Within r2SCAN+rVV10, Ba₆N₃Te (#11) is found to have an electrons per atom (filled shells, Te 5p) of 5.3 and a band centre from the Fermi level (filled shells, Te 5p) of -2.84 eV. Within r2SCAN, Cs₂Ga₃(As₃O₁₀)(AsO₄)₂ (#15) is found to have an electrons per atom (filled shells, As 4s) of 0.5, a band centre from the valence band top (filled shells, As 4s) of -8.65 eV, an electrons per atom (filled shells, As 4p) of 1.2, a band centre from the valence band top (filled shells, As 4p) of -4.71 eV, an electrons per atom (filled shells, O 2p) of 5.0 and a band centre from the valence band top (filled shells, O 2p) of -2.31 eV. Within r2SCAN, calcium hafnium oxide (#167) is found to have an electrons per atom (filled shells, Hf 5d) of 1.8, a band centre from the valence band top (filled shells, Hf 5d) of -2.87 eV, an electrons per atom (filled shells, O 2p) of 5.1 and a band centre from the valence band top (filled shells, O 2p) of -1.78 eV. Within r2SCAN, BaYF5 (P-1) is found to have an electrons per atom (filled shells, Ba 5p) of 5.9, a band centre from the valence band top (filled shells, Ba 5p) of -8.55 eV, an electrons per atom (filled shells, Y 4d) of 0.9, a band centre from the valence band top (filled shells, Y 4d) of -2.25 eV, an electrons per atom (filled shells, F 2p) of 5.7 and a band centre from the valence band top (filled shells, F 2p) of -1.44 eV. C₅H₁₂Br₃Cu₂N (#2) was studied in r2SCAN+rVV10, where its electrons per atom (filled shells, N 2p) equals 3.1, its band centre from the valence band top (filled shells, N 2p) equals -8.81 eV, its electrons per atom (filled shells, H 1s) equals 0.6, its band centre from the valence band top (filled shells, H 1s) equals -6.32 eV, its electrons per atom (filled shells, Cu 3d) equals 9.9 and its band centre from the valence band top (filled shells, Cu 3d) equals -1.02 eV. ScNbSi₂ (#13) was studied in r2SCAN, where its electrons per atom (filled shells, Sc 3d) equals 2.1, its band centre from the Fermi level (filled shells, Sc 3d) equals -2.25 eV, its electrons per atom (filled shells, Nb 4d) equals 4.5, its band centre from the Fermi level (filled shells, Nb 4d) equals -2.53 eV, its electrons per atom (filled shells, Si 3p) equals 2.9 and its band centre from the Fermi level (filled shells, Si 3p) equals -3.99 eV. CaCe₂RhPt₂Pb₃ (#38) was studied in r2SCAN, where its electrons per atom (filled shells, Ce 5d) equals 2.2, its band centre from the Fermi level (filled shells, Ce 5d) equals -2.66 eV, its electrons per atom (filled shells, Ce 4f) equals 1.2, its band centre from the Fermi level (filled shells, Ce 4f) equals -0.33 eV, its electrons per atom (filled shells, Rh 4d) equals 8.4 and its band centre from the Fermi level (filled shells, Rh 4d) equals -2.24 eV. Within r2SCAN, MgAuP (P3m1) is found to have an electrons per atom (filled shells, Au 5d) of 9.5, a band centre from the Fermi level (filled shells, Au 5d) of -5.24 eV, an electrons per atom (filled shells, P 3p) of 4.4 and a band centre from the Fermi level (filled shells, P 3p) of -3.73 eV. Within r2SCAN+U, Ba₃ScPu₂O₉ (#156) is found to have an electrons per atom (filled shells, Ba 5p) of 5.9, a band centre from the valence band top (filled shells, Ba 5p) of -12.12 eV, an electrons per atom (filled shells, Sc 3d) of 1.2, a band centre from the valence band top (filled shells, Sc 3d) of -3.13 eV, an electrons per atom (filled shells, Pu 6d) of 1.5 and a band centre from the valence band top (filled shells, Pu 6d) of -3.68 eV. C13H21NO4S (C2) was studied in r2SCAN+rVV10, where its electrons per atom (filled shells, N 2p) equals 3.6, its band centre from the valence band top (filled shells, N 2p) equals -4.35 eV, its electrons per atom (filled shells, S 3p) equals 1.6 and its band centre from the valence band top (filled shells, S 3p) equals -6.74 eV. PdBiSb (Pmn21) was studied in r2SCAN+rVV10, where its electrons per atom (filled shells, Pd 4d) equals 9.2, its band centre from the Fermi level (filled shells, Pd 4d) equals -3.79 eV, its electrons per atom (filled shells, Bi 6s) equals 1.8, its band centre from the Fermi level (filled shells, Bi 6s) equals -11.08 eV, its electrons per atom (filled shells, Bi 6p) equals 3.1 and its band centre from the Fermi level (filled shells, Bi 6p) equals -2.99 eV. Within r2SCAN, Mg₄ZrPd₅ (#123) is found to have an electrons per atom (filled shells, Zr 4d) of 3.0, a band centre from the Fermi level (filled shells, Zr 4d) of -2.30 eV, an electrons per atom (filled shells, Pd 4d) of 9.6 and a band centre from the Fermi level (filled shells, Pd 4d) of -3.40 eV. La₃CoGe (#11) was studied in r2SCAN, where its electrons per atom (filled shells, Ge 4s) equals 1.4, its band centre from the Fermi level (filled shells, Ge 4s) equals -8.20 eV, its electrons per atom (filled shells, Ge 4p) equals 2.9 and its band centre from the Fermi level (filled shells, Ge 4p) equals -2.08 eV. LiCa₂FeN₂ (#136) was studied in r2SCAN, where its electrons per atom (filled shells, Fe 3d) equals 6.5, its band centre from the valence band top (filled shells, Fe 3d) equals -2.04 eV, its electrons per atom (filled shells, N 2p) equals 4.7 and its band centre from the valence band top (filled shells, N 2p) equals -2.39 eV. Within r2SCAN, RuRhPt₂ (#8) is found to have an electrons per atom (filled shells, Ru 4d) of 7.2, a band centre from the Fermi level (filled shells, Ru 4d) of -3.00 eV, an electrons per atom (filled shells, Rh 4d) of 8.2, a band centre from the Fermi level (filled shells, Rh 4d) of -3.05 eV, an electrons per atom (filled shells, Pt 5d) of 8.8 and a band centre from the Fermi level (filled shells, Pt 5d) of -3.96 eV. Within r2SCAN+rVV10, Y6SnBi2Te3 (C2/m) is found to have an electrons per atom (filled shells, Y 4d) of 2.1, an electrons per atom (filled shells, Sn 5s) of 1.4, a band centre from the Fermi level (filled shells, Sn 5s) of -7.62 eV, an electrons per atom (filled shells, Sn 5p) of 3.3, a band centre from the Fermi level (filled shells, Sn 5p) of -1.94 eV and an electrons per atom (filled shells, Bi 6s) of 1.6.